Formula, Space group, Case, Functional, Remark, Result
reaction of H₃O⁺(aq) with the GaN model cluster GaCl₂(H₂O)-NH₂ that hydrolyzes the Ga–N bond, -, "3 further explicit waters, etchant at 1 mol/L, hydrolysis", ωB97M-V/SMD//B3LYP-D4, this method missed its lab check; includes the metal's uptake of water; the metal may hold too few waters, ΔG of the reactant complex vs. separated reactants (25 °C) 8.8 kJ mol⁻¹
the aqueous cleavage of the Si-O bond of Si(CH3)(OH)2-OSiH3 (a cluster model of a low-k organosilicate) by acid hydrolysis with H3O⁺, -, "1 further explicit water, etchant at 1 mol/L, associative path", LC-ωPBE-D3(BJ)/SMD//B3LYP-D4, this method missed its lab check; the change with temperature is unreliable; with so few waters the barrier may be far off, log10 of the Eyring rate constant per bond (s⁻¹) at 80 °C and 1 M etchant -0.3; log10 of the Eyring rate constant per bond (s⁻¹) at 160 °C and 1 M etchant 0.7
the reaction Ru(hfac)2(CO)2* → Ru(CF3C(O)CC(CF3)O)(hfac)(CO)2* + H* on Ru(0001) precovered with 0.6 hfac per nm², -, "1.59 nm² cell, hfac: hexafluoroacetylacetonate", harmonic transition-state theory on RPBE//rev-vdW-DF2, "an adsorbed state may be short-lived; may be too fast, as any rise to the separated fragments isn't counted; the reactant is unbound in this method, so this means little", "200 °C forward rate constant, log10(k/s⁻¹) 3.5; 300 °C forward rate constant, log10(k/s⁻¹) 5.2; 400 °C forward rate constant, log10(k/s⁻¹) 6.5"
SiO2 on 4H-SiC(11-20), -, C atom (bonded to 3 Si at 1.78 to 1.79 Å; 2.1 Å from the defect's centre; 3.5 Å into the 4H-SiC from the interface) at a Si vacancy (charge -3; spin moment 1 μB; 5.3 Å into the 4H-SiC from the interface) in a stack, PBEsol ΔSCF on HSE06 geometries, atoms' shifts narrowly missed their lab check; one small model of the interface, "C 1s binding energy shift due to initial-state effects, relative to the line averaged over the 4H-SiC interior before the defect is introduced -2.49 eV; screening term in ΔE_B(C 1s), with the mean line inside the defect-free 4H-SiC taken as zero -0.25 eV"
hydroxyl-covered (0001) face of hexagonal La₂O₃ with an areal density of 10.0 OH nm⁻², -, "reaction O-H* + O-La(OH)2* → (O)2La(OH)* + H2O (condensation; following O-H* + LaCp3 → O-La(C5H5)2* + CpH and then O-La(C5H5)2* + H2O → O-La(C5H5)(OH)* + CpH and then O-La(C5H5)(OH)* + H2O → O-La(OH)2* + CpH; the grafted La is bonded to one O and two OH of the surface), 1.20 nm² cell", r2SCAN+rVV10, not checked against measurements, "energy of reaction to the separated products 1.60 eV; reaction energy including product desorption, at the best site found 1.38 eV; reaction energy with products still adsorbed 0.57 eV; desorption energy of the gas-phase product 1.03 eV"
vapor-phase conversion of IrCl(CO)₂ into IrH(CH₃O)Cl(CO)₂ via CH₃OH oxidative addition, -, -, ωB97X-D3(BJ), -, net charge on the Ir atom in reactant 1 by Hirshfeld partitioning 0.11 e; internuclear distance of the reacting O–H bond in the second reactant 0.96 Å; Mayer bond order (MBO) of the reactive O–H bond in the second reactant 0.98; Hirshfeld atomic charge q(O) in the second reactant -0.26 e
"La-V co-doped m-ZrO₂ (P21/c), 3.12 cat% La and 3.12 cat% V", -, "stress-free, one quasi-random Zr30LaVO64 cell", DFT-PBEsol, not checked against measurements, shortest pseudocubic lattice parameter 5.141 Å; length of the middle pseudocubic axis 5.210 Å; longest pseudocubic lattice constant 5.318 Å
elemental iron (Fe), Im3̄m, "in shear on (112) along [11-1], other stresses relaxed", DFT-PBEsol, functionals differ widely for this metal, true (Cauchy) shear stress when sheared by 1.4% 1.29 GPa; true (Cauchy) shear stress when sheared by 3.5% 3.27 GPa; true (Cauchy) shear stress when sheared by 7% 6.49 GPa; true (Cauchy) shear stress when sheared by 10.5% 9.28 GPa; true (Cauchy) shear stress when sheared by 14% 11.1 GPa; true (Cauchy) shear stress when sheared by 17.5% 12.5 GPa
amorphous In-Ga-Zn-O (In:Ga:Zn = 1:1:2), -, "O atom (of a hydroxyl; neighbours Zn at 1.96 Å (which has 4 O), Zn at 2.00 Å (5 O), In at 2.29 Å (6 O); H at 1.020 Å; 1.02 Å from the defect) at interstitial H (charge +1; as a hydroxyl; nearest metals Zn at 2.4 Å, Zn at 2.4 Å, Zn at 2.5 Å, In at 2.7 Å and Zn at 2.8 Å), 1 eV broadening, energy scale calibrated to ZnO's measured peak", LAK with a full core hole on r2SCAN geometries, such values missed their lab check; a learned potential made the glass; includes a lasting rearrangement of the glass, onset energy of the oxygen K-edge NEXAFS spectrum at the 0.25 Mb level 533.30 eV; normalized first moment of the O K-edge XAS spectrum over 528–548 eV 539.71 eV; oxygen K-edge absorption peak energy (1st of 2 peaks) 535.3 eV; O K-edge absorption peak energy (2nd of 2 peaks) 539.8 eV
SiHBr₂* → SiHBr* + Br* on Si-terminated HfSi(210) (b < c < a), -, -, r2SCAN+rVV10//rev-vdW-DF2, not checked against measurements, "reaction energy relative to isolated adsorbed species, without coadsorbate interactions -0.29 eV"
iridium interstitial in amorphous La₂O₃, -, Fermi level at mid-gap, r2SCAN+rVV10 on r2SCAN geometries, not checked against measurements; a learned potential made the glass, preferred charge state 1 e
amorphous indium gallium zinc oxide (In:Ga:Zn = 1:3:2 in atomic ratio) with interstitial oxygen, -, mean over sites, HSE06 (relaxed in HSE06), a learned potential made the glass; not checked against measurements; it may sooner change its charge at some sites; a lower hop is often missed, "lowest single-hop barrier (charge -2, the spare oxide ion moves on) 0.94 eV"
amorphous In-Ga-Zn-O (In:Ga:Zn = 3:1:1), -, "O atom (bonded to 1 In, 1 Ga and 2 Zn; 3.28 Å from the defect) at an O vacancy (charge 0; the missing O was bonded to 2 In and 2 Zn; nearest metals In at 1.6 Å, In at 1.8 Å, Zn at 2.3 Å, Zn at 2.5 Å and Zn at 3.2 Å)", HSE06 on r2SCAN geometries, such values missed their lab check; a learned potential made the glass; includes a lasting rearrangement of the glass, C_Q(¹⁷O) -2.13 MHz
hafnium dioxide (HfO₂), Pca2₁, "aluminum-vacancy pair (Al_Hf–V_O), charge 0, spin 1/2, on the O site with 4 Hf at a mean 2.18 Å, about C1 symmetry, nucleus: Hf with 6 O at 2.03 to 2.22 Å, 3.5 Å from the atom with the most spin", DFT-HSE06, the electron may be partly the host's own, N↑ − N↓ in the atom's Voronoi cell 0.213 electrons; net s-electron spin within the atom's projector augmented-wave sphere 0.003 electrons; spin-up minus spin-down p occupation in the atom's PAW sphere 0.007 electrons; N_d↑ − N_d↓ in the atom's PAW sphere 0.087 electrons
clean Mo(110), -, "band of the rock of CH3 bonded to N (the highest in wavenumber of 4 such; one mode per cell) at the reacting site after the step SiMe3(NMe2) → SiMe3* + NMe2*, 1.1 nm² cell", rev-vdW-DF2, such values missed their lab check in r2SCAN+rVV10; the product may have lower forms, band position (harmonic approximation) 1156 cm^-1
a single Cl adatom on W(211), -, -, transition-state theory on PBEsol, the same calculation in r2SCAN+rVV10 missed its lab check on barriers, single-path hopping rate in the second most favorable direction at 25 °C 0.0012 s⁻¹; single-path hopping rate in the second most favorable direction at 100 °C 1.6 s⁻¹; single-path hopping rate in the second most favorable direction at 250 °C 6200 s⁻¹; single-path hopping rate in the second most favorable direction at 400 °C 590000 s⁻¹
clean Al(111), -, "B atom (in B2H5; bonded to 4 H and B) of the adsorbed product of the step B2H6 → H* + B2H5* (B2H6 dissociates at its B-H bond), coverage 0.91 per nm²", RPBE ΔSCF on r2SCAN+rVV10 geometries, not checked against measurements; the product may have lower forms, B 1s binding energy shift with respect to B bound to 4 H and another B in gaseous B₂H₆ (adsorbate-free surface's work function added) -3.36 eV
zirconium boride (ZrB₂), P6/mmm, manganese at the zirconium position (Mn_Zr), optB86b-vdW on r2SCAN geometries, not checked against measurements; may not be converged with the cell's size, dissolution energy of Mn with elemental bulk Mn and Zr as reference states 3.52 eV
"free-standing (100) GaN slab (bct, P42/mnm) comprising 6 cation layers", -, "indexed on a 5.5 × 5.5 × 3.2 Å cell, 2×1 cell, with 4 H2O taken up on each face per 35 Å² cell", r2SCAN+rVV10, not checked against measurements, surface stress component parallel to the 6.38 Å lattice vector (positive = tensile) -2.14 N/m; surface stress σ_s perpendicular to the 6.38 Å cell vector (negative if compressive) -1.47 N/m; magnitude of the shear component of the surface stress along the 6.38 Å axis 0.08 N/m
clean MgO(100) surface, -, "one impact of a neutral 50 eV Ar atom, incident along the normal, aimed at a point 0.1 Å from the middle of the widest gap between the top atoms, on a line that passes 1.40 Å from O at the top and 1.45 Å from Mg at the top, slab at 0 K, depths below the host's highest atom, negative above it", r2SCAN molecular dynamics, "the total energy wasn't well conserved; one trajectory, not a mean", increase in potential energy at t = 22.9 fs 20.10 eV; increase in potential energy at t = 30 fs 16.06 eV; increase in potential energy at t = 109.2 fs 33.07 eV; increase in potential energy at t = 213.6 fs 28.14 eV; increase in potential energy at t = 360.5 fs 21.94 eV; increase in potential energy at t = 486.5 fs 19.98 eV
bare (010) face of beta-Ga₂O₃, -, "C atom (bonded to 2 C and O) of intact adsorbed hexafluoroacetylacetone (enol), coverage 0.73 per nm²", r2SCAN+rVV10, "the surface is metastable, as it has a lower form; at best metastable, as a reacted form is lower; a bond of the surface opens", min. C-C bond distance 1.33 Å; longest C–C bond 1.50 Å; d(C–O) 1.37 Å; height above the topmost non-hydrogen atom of the adsorbate-free surface 2.2 Å
Si dangling bond (backed by three O) with added F near the interface of SiO2 on Si(001) under 1.5% biaxial tension, -, 3.6 Å into the amorphous SiO2 from interface 2, DFT-HSE06, "one site in one model; the site was built around H, so may be tight; a lower structure may be missing; not checked against measurements", "F passivation (binding) energy vs. interstitial F at 5.2 Å depth in amorphous SiO₂, E_F − E_V = 0 in Si, positive if bound 4.17 eV; F binding energy (positive if bound) relative to interstitial F 5.2 Å into amorphous SiO₂, Fermi level at mid-gap of Si 3.73 eV; fluorine binding energy relative to the interstitial 5.2 Å inside amorphous SiO₂, with the Fermi level at the silicon conduction band minimum (positive if bound) 3.29 eV"
bare TiC(100), -, "ordered monolayer of the amine C8H19N (R-NH2 → RNH2*, R = octyl), 5.36 molecules per nm², 1 per cell", rev-vdW-DF2, this kind of calculation missed its lab check, "coating thickness t (highest atom of the surface before coating to highest atom of the monolayer, H ignored) 11.6 Å"
aluminium nitride (AlN), -, "magnesium-sulfur pair (Mg_Al–S_N), charge +1, spin 1/2, about Cs symmetry, nucleus: Al with 4 N at 1.87 to 1.90 Å, 1.9 Å from the atom with the most spin, mean of 2 alike", DD-PBE0 on HSE06 geometries, "the sign means little, as η is near 1", ²⁷Al quadrupolar coupling constant 4.33 MHz
AlI₃(ads) → AlI₂(ads) + I(ads) over Cp-precovered (3.7 per nm²) Al/Ni-terminated NiAl(110), -, 1.64 nm² cell, RPBE//rev-vdW-DF2, "the barrier may be too high, as the path starts above the reactants' lowest state; the saddle has no imaginary mode on a rigid slab; any barrier to entering the layer is left out", "transition-state level on the energy profile, with the gas-phase reactant as zero 1.52 eV"
adsorbate-free rutile-type TiO₂(110), -, "ordered monolayer of the amine C12H27N (R-NH2 → RNH2*, R = dodecyl), 5.23 molecules per nm², 2 per cell", rev-vdW-DF2, not checked against measurements; sensitive to the slab's thickness; not every molecule is bonded to the surface, "reaction energy per molecule relative to the uncoated surface and gas-phase molecules (negative = favorable) -1.90 eV; areal reaction energy ΔE/A (uncoated surface and gas as reference, ΔE < 0 favorable) -9.9 eV/nm²"
IrO(CH₂CHCHCH₂)/Ir(100), -, -, r2SCAN+rVV10//rev-vdW-DF2, "the same calculation in rev-vdW-DF2 missed its lab check; some starts fell apart, so it may be short-lived", "E_f (vs. Ir(s), CH₄(g), H₂O(g), H₂(g)) 3.30 eV"
sp²-bonded a-BN with one extra Mo atom, -, "charge +1, Fermi level at mid-gap, mean over cells' lowest sites", DD-PBE0 on r2SCAN geometries, not checked against measurements; the glass is a bond-switching model; the glass settled further in some cells, E_sol (ref. free Mo atom) -3.10 eV
SiF₃N(CH₃)₂* → SiF₂N(CH₃)₂* + F* on Si/Ti-terminated Ti₅Si₃(0001), -, -, r2SCAN+rVV10//rev-vdW-DF2, "not checked against measurements; run without spin, with rev-vdW-DF2's change with spin added; the program warned about an electronic state", "reaction energy relative to isolated adsorbed species, without coadsorbate interactions -1.44 eV"
CH₂CH(CH₂)O* dissociation to CH₂CH(CH)O* + H* at the (111) surface of platinum, -, -, harmonic transition-state theory on r2SCAN+rVV10//rev-vdW-DF2, the same calculation in rev-vdW-DF2 missed its lab check on barriers, "200 °C forward rate constant, log10(k/s⁻¹) 3.6; 300 °C forward rate constant, log10(k/s⁻¹) 5.3; 400 °C forward rate constant, log10(k/s⁻¹) 6.5; log10 of the reverse rate coefficient in s⁻¹ per surface site at 300 °C, for unit coverages of the reacting species 7.9"
hafnium zirconate (HfZrO₄), Pc, "fluorine-lanthanum pair (F_O–La_Hf), polar orthorhombic phase, Hf and Zr in alternate (001) planes, charge -2, on the O site with 2 Zr at 2.04 to 2.16 Å and 1 Hf at 2.13 Å, atom: O with 2 Zr at 2.06 to 2.29 Å, 1 Hf at 2.18 Å and 1 La at 2.30 Å, 2.3 Å from the defect", r2SCAN ΔSCF, such values missed their lab check, O 1s core-level shift relative to the same site in the perfect crystal -0.64 eV; O 1s XPS chemical shift vs. the mean of all oxygen sites in the defect-free crystal -0.43 eV; initial-state O 1s binding-energy shift with respect to the corresponding site in the pristine crystal -0.58 eV; final-state term of the O 1s CLS (referenced to the equivalent site in the defect-free bulk) -0.06 eV
dehydroxylated α-quartz SiO₂(0001) with a siloxane-bridge termination, -, "band of the rock of CH3 bonded to Si (the highest in wavenumber of 3 such; 3 modes per cell) at the reacting site after the step SiMe3(NMe2) → SiMe3* + NMe2*, 1.4 nm² cell", r2SCAN+rVV10, such values missed their lab check in r2SCAN+rVV10; the product may have lower forms, ω_harm (lowest mode of the band) 853 cm^-1; highest harmonic frequency in the band 876 cm^-1; harmonic wavenumber ν̃ probed by a surface-normal electric field 875 cm^-1; harmonic wavenumber for an electric field parallel to the surface 856 cm^-1